Task: estimate the harmonic transition-state theory on RPBE//rev-vdW-DF2 result for the breakup of surface-bound SiCl2OC(CH3)(CHC(CH3)(O)) into surface-bound acac and SiCl2 fragments on the PtSi(011) slab terminated by silicon (bulk cell edges b < a < c) (acac: acetylacetonate) (remark: the barrier may be far too high, as the path may not begin at the reactant's lowest pose).
Answer: log10 of the forward rate constant in s⁻¹ at 200 °C -2.6, log10 of the forward rate constant in s⁻¹ at 300 °C 0.4, log10 of the forward rate constant in s⁻¹ at 400 °C 2.5 and log₁₀(k_−1/s⁻¹), reverse step, per site with θ = 1 for each reacting adsorbate, T = 300 °C 4.3

Q: What does harmonic transition-state theory on optB88-vdW//rev-vdW-DF2 give for the surface reaction CH3CH(CH2)NC(CH3)NCH(CH3)CH3_ads → CH3CH(CH3)NC(CH3)N_ads + CH3CHCH2_ads at the Al/Ni-terminated (110) surface of NiAl (remark: the same calculation in rev-vdW-DF2 missed its lab check on barriers)?
A: The log10 of the forward rate constant in s⁻¹ at 200 °C is 6.2, the log10 of the forward rate constant in s⁻¹ at 300 °C is 7.5, the log10 of the forward rate constant in s⁻¹ at 400 °C is 8.4 and the log₁₀(k_−1/s⁻¹), reverse step, per site with θ = 1 for each reacting adsorbate, T = 300 °C is 3.4.